Relaxed structures from a DFT study of the ligand transfer F* + SiHCl(CH3)2 → H* + SiFCl(CH3)2, which hands H to a top Ga atom (originally bonded to 3 F and 2 O) on fluorinated β-Ga2O3(010), with 11.6 F per nm²

They can include metastable forms and reference structures, such as a clean host or a free molecule. Learned potentials proposed many of the starting structures, and made any amorphous part.

A slab (C2ClF32Ga48H7O56Si), relaxed in r2SCAN+rVV10 with the first 48 atoms held:
147
Lattice="11.595 0 0 -2.9132 11.8541 0 0 0 27.5" pbc="T T F"
F 0.421 1.846 6.002
F 6.207 1.847 6.006
F 2.45 10.017 6.001
F 8.243 10.016 6
F 1.438 5.93 6.186
F 7.235 5.929 6.186
F 4.337 5.929 6.371
F 10.134 5.93 6.371
Ga 0.072 5.023 7.224
Ga 5.868 5.022 7.224
Ga 2.802 6.839 7.224
Ga 8.6 6.838 7.224
F 1.545 0.019 7.572
F 7.342 0.02 7.572
Ga 1.18 1.976 7.566
Ga 6.975 1.976 7.567
O 1.456 3.825 7.609
F 4.438 3.794 7.647
O 7.253 3.825 7.608
F 10.237 3.793 7.646
O 1.418 8.035 7.608
O 7.216 8.034 7.609
F -1.565 8.067 7.646
F 4.232 8.066 7.645
Ga 1.692 9.885 7.566
Ga 7.489 9.884 7.566
F 1.327 11.842 7.574
F 7.126 11.844 7.573
O 0.003 5.939 8.832
O 2.871 5.923 8.832
O 5.801 5.938 8.832
O 8.669 5.922 8.832
O 2.711 2.022 8.922
O 8.508 2.022 8.923
Ga 2.882 4.02 8.894
Ga 8.68 4.019 8.893
Ga -0.009 7.841 8.893
Ga 5.79 7.84 8.894
O 0.161 9.838 8.921
O 5.959 9.839 8.92
Ga 4.268 1.071 9.055
Ga 10.066 1.071 9.054
O 0.104 1.823 9.086
O 5.9 1.823 9.087
O 2.77 10.037 9.085
O 8.567 10.038 9.085
Ga -1.396 10.79 9.053
Ga 4.402 10.79 9.053
Ga -0.044 4.854 10.325
Ga 5.757 4.852 10.325
Ga 2.918 7.003 10.337
Ga 8.712 7.006 10.326
O 4.149 3.975 10.381
O 9.95 3.965 10.384
O -1.278 7.891 10.381
O 4.522 7.889 10.383
O 1.531 3.856 10.471
O 7.332 3.851 10.473
O 1.341 8.009 10.472
O 7.139 8.007 10.468
O 4.263 0.062 10.59
O 10.062 0.055 10.578
Ga 1.341 1.863 10.561
Ga 7.135 1.861 10.563
Ga 1.535 10.005 10.558
Ga 7.328 9.995 10.558
O -1.392 11.803 10.579
O 4.409 11.804 10.579
Ga 2.966 4.081 11.897
Ga 8.771 4.069 11.905
O 0.045 5.865 11.877
O 5.858 5.865 11.872
O 2.821 6.001 11.893
O 8.633 5.988 11.875
Ga -0.091 7.783 11.895
Ga 5.7 7.785 11.911
O 2.774 2.079 11.977
O 8.574 2.078 11.992
O 0.093 9.781 11.986
O 5.891 9.787 11.98
Ga 4.348 1.085 12.139
Ga 10.149 1.083 12.108
O 5.965 1.946 12.081
O 0.166 1.951 12.083
O 2.703 9.91 12.08
O 8.501 9.898 12.08
Ga -1.488 10.771 12.104
Ga 4.315 10.779 12.112
O 4.206 4.067 13.372
O 10.004 4.057 13.406
Ga 0.034 4.837 13.399
Ga 5.826 4.845 13.396
Ga 2.872 7.024 13.436
Ga 8.641 7.034 13.388
O -1.324 7.801 13.385
O 4.495 7.787 13.395
O 1.588 3.889 13.517
O 7.388 3.903 13.526
O 1.291 7.953 13.531
O 7.076 7.958 13.499
Ga 1.433 10.007 13.547
O 10.117 0.035 13.616
Ga 1.437 1.864 13.556
Ga 7.204 1.858 13.572
Ga 7.225 9.98 13.551
O -1.471 11.809 13.619
O 4.35 11.806 13.635
O 4.301 0.051 13.652
F 5.722 2.087 14.825
F 8.584 5.931 14.848
F -0.052 2.06 14.885
O 2.789 2.087 14.864
O 8.564 2.099 14.895
Ga 3.09 3.936 14.872
Ga 8.845 3.967 14.883
F 0.07 5.923 14.878
F 2.744 5.88 14.867
F 5.842 5.908 14.89
Ga -0.177 7.89 14.87
O 0.103 9.758 14.895
F 2.868 9.82 14.872
O 5.898 9.753 14.895
F 8.706 9.78 14.88
Ga 5.632 7.881 14.952
Ga 10.003 1.035 15.184
Ga -1.359 10.797 15.176
Ga 4.44 10.772 15.197
Ga 4.21 0.993 15.304
F 4.343 7.854 16.169
F 3.901 4.069 16.416
F 7.082 7.679 16.38
F -0.971 7.782 16.422
F 9.461 4.139 16.507
F 10.18 0.029 16.571
H 4.416 0.276 16.615
F -1.409 11.769 16.601
F 4.168 11.765 16.583
H 6.383 5.045 17.762
H 4.921 6.044 17.751
Si 6.958 7.395 18.034
H 9.182 6.411 18.112
C 5.897 5.913 18.215
H 9.256 8.138 18.479
C 8.678 7.228 18.633
Cl 6.077 9.097 18.724
H 5.752 5.693 19.275
H 8.662 7.002 19.702

A slab (C2ClF32Ga48H7O56Si), relaxed in r2SCAN+rVV10 with the first 48 atoms held:
147
Lattice="11.595 0 0 -2.9132 11.8541 0 0 0 27.5" pbc="T T F"
F 0.421 1.846 6.002
F 6.207 1.847 6.006
F 2.45 10.017 6.001
F 8.243 10.016 6
F 1.438 5.93 6.186
F 7.235 5.929 6.186
F 4.337 5.929 6.371
F 10.134 5.93 6.371
Ga 0.072 5.023 7.224
Ga 5.868 5.022 7.224
Ga 2.802 6.839 7.224
Ga 8.6 6.838 7.224
F 1.545 0.019 7.572
F 7.342 0.02 7.572
Ga 1.18 1.976 7.566
Ga 6.975 1.976 7.567
O 1.456 3.825 7.609
F 4.438 3.794 7.647
O 7.253 3.825 7.608
F 10.237 3.793 7.646
O 1.418 8.035 7.608
O 7.216 8.034 7.609
F -1.565 8.067 7.646
F 4.232 8.066 7.645
Ga 1.692 9.885 7.566
Ga 7.489 9.884 7.566
F 1.327 11.842 7.574
F 7.126 11.844 7.573
O 0.003 5.939 8.832
O 2.871 5.923 8.832
O 5.801 5.938 8.832
O 8.669 5.922 8.832
O 2.711 2.022 8.922
O 8.508 2.022 8.923
Ga 2.882 4.02 8.894
Ga 8.68 4.019 8.893
Ga -0.009 7.841 8.893
Ga 5.79 7.84 8.894
O 0.161 9.838 8.921
O 5.959 9.839 8.92
Ga 4.268 1.071 9.055
Ga 10.066 1.071 9.054
O 0.104 1.823 9.086
O 5.9 1.823 9.087
O 2.77 10.037 9.085
O 8.567 10.038 9.085
Ga -1.396 10.79 9.053
Ga 4.402 10.79 9.053
Ga -0.042 4.852 10.322
Ga 5.757 4.855 10.328
Ga 2.917 7.003 10.336
Ga 8.711 7.006 10.327
O 4.15 3.976 10.381
O 9.951 3.964 10.379
O -1.279 7.891 10.382
O 4.522 7.89 10.384
O 1.533 3.855 10.471
O 7.331 3.852 10.472
O 1.34 8.009 10.473
O 7.138 8.008 10.469
O 4.263 0.059 10.59
O 10.061 0.055 10.578
Ga 1.344 1.863 10.56
Ga 7.134 1.86 10.562
Ga 1.534 10.002 10.559
Ga 7.327 9.996 10.557
O -1.39 11.802 10.579
O 4.408 11.803 10.579
Ga 2.971 4.081 11.9
Ga 8.769 4.069 11.895
O 0.048 5.865 11.872
O 5.862 5.868 11.874
O 2.823 6.002 11.893
O 8.633 5.989 11.876
Ga -0.094 7.781 11.897
Ga 5.699 7.786 11.913
O 2.78 2.078 11.977
O 8.571 2.077 11.989
O 0.09 9.778 11.991
O 5.889 9.788 11.982
Ga 4.349 1.077 12.142
Ga 10.151 1.087 12.107
O 0.171 1.948 12.082
O 5.963 1.944 12.079
O 2.7 9.908 12.084
O 8.498 9.902 12.079
Ga -1.489 10.773 12.107
Ga 4.31 10.778 12.111
O 10.014 4.045 13.377
O 4.215 4.077 13.374
Ga 0.043 4.827 13.388
Ga 5.834 4.855 13.405
Ga 2.872 7.024 13.435
Ga 8.639 7.024 13.396
O -1.327 7.793 13.39
O 4.497 7.786 13.404
O 1.601 3.889 13.511
O 7.394 3.907 13.523
O 1.29 7.953 13.534
O 7.08 7.958 13.501
Ga 7.225 9.987 13.548
O 10.114 0.042 13.618
Ga 1.446 1.861 13.556
Ga 7.2 1.865 13.568
Ga 1.423 10 13.553
O -1.467 11.806 13.623
O 4.344 11.809 13.631
O 4.295 0.044 13.657
F 5.724 2.082 14.823
F -0.046 2.065 14.872
O 2.797 2.095 14.862
O 8.553 2.099 14.898
Ga 3.102 3.941 14.876
Ga 8.876 3.958 14.864
F 0.088 5.911 14.863
F 2.755 5.886 14.872
F 5.87 5.922 14.901
F 8.599 5.911 14.859
Ga -0.18 7.875 14.876
O 0.094 9.743 14.912
F 2.866 9.813 14.872
O 5.901 9.761 14.893
F 8.706 9.788 14.871
Ga 5.64 7.886 14.955
Ga 10.007 1.053 15.181
Ga -1.361 10.797 15.189
Ga 4.435 10.774 15.183
Ga 4.206 0.994 15.308
F 4.386 7.872 16.203
F 3.934 4.069 16.408
F 9.681 4.071 16.412
F -0.97 7.705 16.425
F 7.159 7.762 16.353
F 10.185 0.058 16.577
H 4.442 0.277 16.614
F 4.187 11.708 16.615
F -1.362 11.845 16.563
H 9.243 6.194 17.779
Si 7.48 7.871 17.995
H 7.695 5.452 18.228
Cl 8.682 9.505 18.172
C 8.35 6.311 18.394
H 5.427 9.116 18.473
H 5.171 7.374 18.639
C 5.876 8.185 18.825
H 8.652 6.307 19.443
H 6.041 8.273 19.901
